Simulation summary

Formula; Symmetry; Case; Theory; Remark; Result
Pb4SnSTe4; R-3m; -1% biaxial strain in the (10-10) plane; hybrid DFT (HSE06); -; "a 4.524 Å; c-axis length 54.64 Å; crystal density 7.739 g/cm³; mean nearest-neighbor separation 3.139 Å; minimum first-shell coordination distance d_min of S 3.014 Å; largest S–ligand distance in the first coordination shell 3.055 Å"
ScZrZn; P4/nmm; -; optB86b-vdW; -; N(E) within ~0.2 eV of EF 0.958 states/eV per atom
Pt3Zn2Sb; P-3m1; on the lattice of Rh3Zn2Sb; DFT (r2SCAN); -; "N(E) within ~0.2 eV of EF 0.324 states/eV per atom; free-carrier plasma energy averaged over all directions 6.426 eV; free-carrier plasma energy in the ab plane 6.215 eV; ωp ∥ c 6.829 eV; (ρλ)_avg over directions 9.938 10⁻¹⁶ Ω m²; basal-plane ρλ 10.93 10⁻¹⁶ Ω m²"
In4GaP4Sb; Imm2; at 1.5 GPa; hybrid DFT (HSE06); -; average volume per atom 26 Å^3/atom
HfZrGe2As2; P4mm; -; LAK; -; calculated bandgap energy 0.0 eV
ScSi2TaO8; I-4m2; -; B1WC; -; calculated lowest direct bandgap 5.419 eV
Fe6AlGaGe4; Immm; -; hybrid DFT (HSE06); -; net magnetic moment μ 1.2 μ_B/atom
NbIrAgAl; F-43m; -; hybrid DFT (HSE06); doubtful; calculated bandgap energy 0.5 eV
La2YRu3Si6; C2/m; -; SG4; -; average volume per atom 18 Å^3/atom
PtAl4; R-3m; -; EAM (force field); doubtful: it relaxed to a cell whose proportions differ from the given one's by over 8%; "GH 38.34 GPa; polycrystalline Young's modulus (Hill) 102.1 GPa; single-crystal elastic constant C11 184.7 GPa; single-crystal elastic constant C12 94.10 GPa; single-crystal elastic constant C13 70.71 GPa; single-crystal elastic constant C33 110.9 GPa"
CaLa2Mg; P4/mmm; -; DFT (PBEsol); -; average volume per atom 34 Å^3/atom
CsYSeTe; R3m; -; DFT (r2SCAN); -; hole effective mass mh* harmonically averaged over directions 0.435 m_e
PtS2Cl6; P-1; at 2 GPa; HSE06+D3(BJ); -; frequency of the lowest Γ-point optical mode (negative values denote imaginary frequencies) 68.46 cm-1
TaWSi2C4; P3m1; -; MACE-MPA-0 (machine-learned potential); -; frequency of the lowest Γ-point optical mode (negative values denote imaginary frequencies) 19.83 cm-1
In2Al4P3Sb3; P3m1; -; hybrid DFT (HSE06); -; calculated bandgap energy 0.2 eV
Pd4GeSi; P4mm; -; DFT-LDA; -; ΔEf -0.6 eV per atom
SrInGaSnO6; R3; on the lattice of SrAlInSnO6; DFT (r2SCAN); -; "frequency of the lowest Γ-point optical mode (negative values denote imaginary frequencies) 132.5 cm-1; mean clamped-ion dielectric constant 4.019; polarization-averaged long-wavelength refractive index 2.005; Δn (ne − no) -0.026"
Zr2Ta2Pt; I4/mmm; -; rev-vdW-DF2; -; calculated bandgap energy 0.0 eV
LaScP2; P4/mmm; -; hybrid DFT (HSE06); -; average volume per atom 24 Å^3/atom
CuAgIn4; P4/mmm; -; r²SCAN-L; -; N(E) within ~0.2 eV of EF 0.373 states/eV per atom
Ir3Au; R-3m; +2% biaxial strain in the (0001) plane; DFT (PBEsol); -; "N(E) within ~0.2 eV of EF 0.934 states/eV per atom; mean Fermi velocity ⟨vF⟩ 5.153 10⁵ m/s; E_strain 22.38 meV per atom; mean in-plane stress (negative in compression) 11.49 GPa"
Sr2Cd4AlInSi2; C2; at 1.5 GPa; DFT (r2SCAN); -; frequency of the lowest Γ-point optical mode (negative values denote imaginary frequencies) 51.24 cm-1
Ag2AlBTe2Se2; C2; -; DFT (PBEsol); doubtful; hole effective mass mh* harmonically averaged over directions 0.652 m_e
LiScAlBiO6; R3; +3% uniaxial strain along [1-100]; DFT (r2SCAN); without LO-TO splitting; highest optical phonon frequency at Γ 678 cm-1
B4N2PAs; R3m; -1.5% uniaxial strain along [0001]; DFT (PBEsol); -; calculated bandgap energy 0.0 eV
Cs4TlBr5; I4; +0.5% biaxial strain in the (001) plane; DFT (r2SCAN); -; "E_strain 0.231 meV per atom; mean in-plane stress (negative in compression) 0.158 GPa"
MgIn3O; Pm-3m; -; hybrid DFT (HSE06); -; calculated bandgap energy 0.0 eV
W3VC4; Amm2; -; PET-MAD-S 1.6 (machine-learned potential); -; average volume per atom 10 Å^3/atom
CaLaTeSe; R3m; -; DFT (r2SCAN); -; "phonon resistivity ρph perpendicular to c at T = 300 K 51.62 micro-ohm cm; 300 K lattice-scattering resistivity along c 65.90 micro-ohm cm; dimensionless electron–phonon coupling λel-ph 0.466; electronic mean free path ℓ at 300 K 4.281 nm"
Hf2VRu; P4/mmm; -; HISS; not the ground state; calculated bandgap energy 0.0 eV
NaLuTe2; R-3m; on the lattice of NaLaTe2; hybrid DFT (HSE06); -; calculated bandgap energy 2.3 eV
Hg2Mn3S2Te3; R3m; -; PET-OMat-S (machine-learned potential); "not the ground state; without LO-TO splitting"; highest optical phonon frequency at Γ 285 cm-1